First-principles data

BLYP gives ZnCdBi4O12 in #6 (remark: doubtful: it includes the strain energy of another functional's geometry) an energy relative to the composition-weighted average of ZnBi2O6 and CdBi2O6 in their Pmn21 forms of 6.050 meV per atom.